CsLaMnTe₃ (Cmcm) / r²SCAN+rVV10 / mean Bader effective charge Q$_B$ of Cs 0.79 e / mean Bader effective charge Q$_B$ of La 1.74 e / mean Bader effective charge Q$_B$ of Mn 0.89 e / mean Bader effective charge Q$_B$ of Te -1.14 e
Ba$_2$Ag$_8$Se$_7$ (Pmn2$_1$, #31) / r2SCAN / mean Bader effective charge Q$_B$ of Ag 0.28 e / mean Bader effective charge Q$_B$ of Ba 1.46 e / mean Bader effective charge Q$_B$ of Se -0.74 e
HoCo3Cu2 (P6/mmm) / r2SCAN / mean Bader effective charge Q$_B$ of Ho 1.61 e / mean Bader effective charge Q$_B$ of Co -0.26 e / mean Bader effective charge Q$_B$ of Cu -0.42 e
LiLaBe$_2$H$_8$ (P$\bar{3}$, #147) / r2SCAN / mean Bader effective charge Q$_B$ of Li 0.89 e / mean Bader effective charge Q$_B$ of La 1.96 e / mean Bader effective charge Q$_B$ of Be 1.63 e / mean Bader effective charge Q$_B$ of H -0.76 e
Tl$_2$InPaSe$_4$ (P2/m, #10) / r²SCAN+rVV10 / mean Bader effective charge Q$_B$ of Tl 0.54 e / mean Bader effective charge Q$_B$ of In 0.86 e / mean Bader effective charge Q$_B$ of Pa 2.05 e / mean Bader effective charge Q$_B$ of Se -1.00 e
Cs$_2$AgGa$_3$F$_{12}$ (R$\bar{3}$m, #166) / r2SCAN / mean Bader effective charge Q$_B$ of Cs 0.95 e / mean Bader effective charge Q$_B$ of Ag 0.81 e / mean Bader effective charge Q$_B$ of Ga 2.21 e / mean Bader effective charge Q$_B$ of F -0.78 e
Y$_8$Ge$_3$SbTe$_4$ (R$\bar{3}$m, #166) / r²SCAN+rVV10 / mean Bader effective charge Q$_B$ of Y 1.73 e / mean Bader effective charge Q$_B$ of Ge -2.12 e / mean Bader effective charge Q$_B$ of Sb -1.81 e / mean Bader effective charge Q$_B$ of Te -1.42 e
GaIrS (Pmn2$_1$, #31) / r2SCAN / mean Bader effective charge Q$_B$ of Ga 0.70 e / mean Bader effective charge Q$_B$ of Ir -0.24 e / mean Bader effective charge Q$_B$ of S -0.46 e
Sr$_3$Cu$_6$Ga$_5$ (Immm, #71) / r2SCAN / mean Bader effective charge Q$_B$ of Sr 1.33 e / mean Bader effective charge Q$_B$ of Cu -0.38 e / mean Bader effective charge Q$_B$ of Ga -0.34 e
MgMn$_3$I$_8$ (R$\bar{3}$m, #166) / r²SCAN+U+rVV10 / mean Bader effective charge Q$_B$ of Mg 1.68 e / mean Bader effective charge Q$_B$ of Mn 1.22 e / mean Bader effective charge Q$_B$ of I -0.67 e
CaLa$_2$Ni (Cmcm, #63) / r2SCAN / mean Bader effective charge Q$_B$ of Ca 1.11 e / mean Bader effective charge Q$_B$ of La 0.44 e / mean Bader effective charge Q$_B$ of Ni -2.00 e
RbScVCl$_6$ (P$\bar{3}$1c, #163) / r²SCAN+U+rVV10 / mean Bader effective charge Q$_B$ of Rb 0.89 e / mean Bader effective charge Q$_B$ of Sc 2.02 e / mean Bader effective charge Q$_B$ of V 1.45 e / mean Bader effective charge Q$_B$ of Cl -0.73 e
Mg3Pd2Ga9 (Immm) / r2SCAN / mean Bader effective charge Q$_B$ of Mg 1.60 e / mean Bader effective charge Q$_B$ of Pd -0.93 e / mean Bader effective charge Q$_B$ of Ga -0.33 e
CoRu$_3$Al$_4$ (I4/mmm, #139) / r2SCAN / mean Bader effective charge Q$_B$ of Co -1.20 e / mean Bader effective charge Q$_B$ of Ru -2.32 e / mean Bader effective charge Q$_B$ of Al 2.04 e
MnSb$_4$ (C2/m, #12) / r²SCAN+rVV10 / mean Bader effective charge Q$_B$ of Mn 0.64 e / mean Bader effective charge Q$_B$ of Sb -0.16 e
Sr$_3$Zn$_2$Al$_3$ (Cmcm, #63) / r2SCAN / mean Bader effective charge Q$_B$ of Sr 1.28 e / mean Bader effective charge Q$_B$ of Zn -1.36 e / mean Bader effective charge Q$_B$ of Al -0.38 e
Sr3PdAl3Si2 (P-62m) / r2SCAN / mean Bader effective charge Q$_B$ of Sr 1.29 e / mean Bader effective charge Q$_B$ of Pd -1.84 e / mean Bader effective charge Q$_B$ of Al 0.55 e / mean Bader effective charge Q$_B$ of Si -1.84 e
LaRu4B4 (P42/n) / r2SCAN / mean Bader effective charge Q$_B$ of La 1.63 e / mean Bader effective charge Q$_B$ of Ru -0.15 e / mean Bader effective charge Q$_B$ of B -0.26 e
CaNiGe (P4/nmm, #129) / r2SCAN / mean Bader effective charge Q$_B$ of Ca 1.33 e / mean Bader effective charge Q$_B$ of Ni -0.37 e / mean Bader effective charge Q$_B$ of Ge -0.96 e
Ca2GaBi2 (Cmc21) / r²SCAN+rVV10 / mean Bader effective charge Q$_B$ of Ca 1.37 e / mean Bader effective charge Q$_B$ of Ga -0.13 e / mean Bader effective charge Q$_B$ of Bi -1.31 e
Fe$_2$N (P$\bar{1}$, #2) / r2SCAN / mean Bader effective charge Q$_B$ of Fe 0.76 e / mean Bader effective charge Q$_B$ of N -1.53 e
Nb5Mo4Ir (P4/mmm) / r2SCAN / mean Bader effective charge Q$_B$ of Nb 0.75 e / mean Bader effective charge Q$_B$ of Mo -0.57 e / mean Bader effective charge Q$_B$ of Ir -1.50 e
Sc$_6$RhIn$_5$ (Cmmm, #65) / r2SCAN / mean Bader effective charge Q$_B$ of Sc 1.40 e / mean Bader effective charge Q$_B$ of Rh -2.09 e / mean Bader effective charge Q$_B$ of In -1.27 e
NpMoO$_4$ (Cmmm, #65) / r²SCAN+U / mean Bader effective charge Q$_B$ of Np 2.70 e / mean Bader effective charge Q$_B$ of Mo 2.07 e / mean Bader effective charge Q$_B$ of O -1.19 e